Simulation summary

orthorhombic Cs₂PdPt₂Se₄ [Fmmm, #69] / GGA-PBEsol / V/N 28.5 Å³ per atom
(1 0 0)-oriented tetragonal Zr₂N surface [P4₂/mnm, #136], 10.7 Å film / GGA-PBEsol / work function Φ 3.35 eV